## a shorted capacitor of polar (Pca21) Hf0.5Zr0.5O2 (001) between N-ended TiN(111) electrodes, 8 cation planes thick, ordered alloy, rock-salt TiN strained to fit the film, abrupt single-domain model, polarization counted from cubic fluorite, with 1/2 O added for each outermost cation at its top interface, polarized toward the top interface, at the interface that the polarization points away from
r2SCAN+rVV10 results
remark: not checked against measurements; an electrode reconstructed
areal density of contacts from the film's Zr to the electrode's Ti: 5.0 per nm²
shortest length of contacts from the film's Zr to the electrode's Ti: 3.28 Å
mean length of contacts from the film's Zr to the electrode's Ti: 3.64 Å